| formula | symmetry | system | functional | remark | result |
|---|---|---|---|---|---|
| Fe3CoSi4 | #146 | biaxially strained by +1.2% in the (0001) plane | PBEsol | - | average volume per atom 11 Å^3/atom |
| AgMnTiS4 | #74 | - | r2SCAN | - | mean density of states in a window of roughly ±0.4 eV centred on EF 0.247 states/eV per atom; largest local spin magnetic moment μ_spin 3.807 Bohr magnetons |
| LaPtPdIn2 | P4/nmm | +1.5% shear strain between [110] and [001] | OFR2 | doubtful | mean density of states in a window of roughly ±0.2 eV centred on EF 0.678 states/eV per atom |
| ordered MgS0.5Se0.25Te0.25 | #156 | +2% biaxial strain parallel to (0001), zero out-of-plane strain | HSE06@PBE | - | theoretical band-gap energy 2.3 eV |
| Hf2TiSiO8 | #35 | biaxially strained by -2% in the (001) plane | WC | - | theoretical band-gap energy 2.2 eV |
| Ge4SF6 | R3 | - | r2SCAN+rVV10 | - | average volume per atom 17 Å^3/atom |
| ordered Mg0.8Zn0.2S0.2Se0.8 | #1 | uniaxial strain ε = -1% along [001] | r2SCAN | - | average volume per atom 25 Å^3/atom |
| Co4Ni3Pd | P2/m | - | PBEsol | - | average volume per atom 11 Å^3/atom |
| Li6PO5I | F-43m | - | SevenNet-0 (machine-learned potential) | without LO-TO splitting | maximum zone-center phonon frequency (no LO-TO splitting) 970 1/cm |
| Mn5CoZn4 | #123 | - | r2SCAN | - | S-wave velocity of the polycrystalline material 2.857 km s⁻¹; θD from elastic constants 393.9 K |
| SrAuGe3 | #107 | - | PET-OMAD-S (machine-learned potential) | - | shear modulus (VRH average) 23.39 GPa; E_Hill 63.09 GPa; elastic stiffness coefficient c11 94.03 GPa; elastic stiffness coefficient c12 60.94 GPa; elastic stiffness coefficient c13 54.61 GPa; elastic stiffness coefficient c33 97.76 GPa |
| K2TlPO4 | #44 | biaxially strained by -1.5% in the (001) plane | r2SCAN | doubtful | direction-averaged hole mass mh (harmonic mean) 1.270 m_0 |
| RbHgBr3 | Pm-3m | on the lattice of CsHgBr3 | optB86b-vdW | - | mean density of states in a window of roughly ±0.2 eV centred on EF 0.185 states/eV per atom |
| Nb2Ru3Sn2 | R3m | - | PBEsol | without LO-TO splitting | maximum zone-center phonon frequency (no LO-TO splitting) 238 1/cm |
| Ga2SeSTe | Cc | - | mTASK | - | effective mass of electrons 0.50 m_0 |
| SrNiCl6 | #148 | - | HSE06 | - | elastic stiffness coefficient c33 44.56 GPa; elastic stiffness coefficient c44 13.42 GPa; VRH Poisson's ratio 0.316; polycrystalline longitudinal elastic wave velocity vl 3.412 km s⁻¹; S-wave velocity of the polycrystalline material 1.771 km s⁻¹; θD from elastic constants 201.7 K |
| Cd2BiSbO6 | R-3 | - | HSE06 | - | theoretical band-gap energy 3.3 eV |
| Ba2Mg2Sb2O | #139 | - | r2SCAN | - | direction-averaged hole mass mh (harmonic mean) 0.283 m_0 |
| Mn2AlZn | #123 | - | PBEsol | - | formation energy per atom -0.1 eV atom⁻¹ |
| Ta2Zn | #69 | - | r2SCAN | doubtful: two programs disagree under PBEsol | unit-cell parameter c 13.14 Å |
| Cu2CdZrTe4 | #39 | - | r2SCAN | - | formation energy per atom -0.4 eV atom⁻¹ |
| Sn3PtS7Te | #160 | uniaxial strain ε = +3% along [0001] | PBEsol | - | average volume per atom 24 Å^3/atom |
| La3RhTe2 | #139 | - | PBEsol | - | average volume per atom 31 Å^3/atom |
| MgV2O4 | #141 | under 5 GPa | PBEsol | - | magnetization M 0.0 μ_B/atom |
| TiRhPtZn | I-4m2 | - | MACE-MPA-0 (machine-learned potential) | - | average volume per atom 15 Å^3/atom |
| V6AgAu | #200 | - | PET-MAD-S 1.6 (machine-learned potential) | without LO-TO splitting | maximum zone-center phonon frequency (no LO-TO splitting) 241 1/cm |
| Fe2MnPd | #225 | under 20 GPa | vdW-DF-cx | - | mean density of states in a window of roughly ±0.2 eV centred on EF 1.954 states/eV per atom; average Fermi velocity 1.685 10⁵ m/s; spin polarisation in the vicinity of the Fermi level -15.80 %; largest local spin magnetic moment μ_spin 2.303 Bohr magnetons |
| ZrRu7 | #225 | - | GFN1-xTB (tight binding) | - | polycrystalline longitudinal elastic wave velocity vl 5.268 km s⁻¹; S-wave velocity of the polycrystalline material 3.007 km s⁻¹; θD from elastic constants 395.9 K |
| Ti2Si5C7 | #160 | - | PBEsol | - | theoretical band-gap energy 1.1 eV |
| SnGe5S2Se4 | #12 | - | MS-PBEl | - | theoretical band-gap energy 0.0 eV |
| hexagonal close-packed Lu | - | uniaxial strain ε = -1.5% along [11-20] | r2SCAN | - | mean density of states in a window of roughly ±0.2 eV centred on EF 1.650 states/eV per atom; average Fermi velocity 3.030 10⁵ m/s; E_strained − E_unstrained 1.799 meV per atom; σ_uniaxial (tensile > 0) -1.280 GPa |
| LaFeO3 | #99 | - | HSE06 | - | theoretical band-gap energy 3.6 eV |